Computed values

## Pt4Pd4Ga in I4/mmm
DFT (PBEsol) results
bulk modulus K: 236 GPa

## Ta$_4$C$_3$ in R-3m, #166, with the lattice vectors of Hf$_4$C$_3$
DFT (PBEsol) results
bulk modulus K: 145 GPa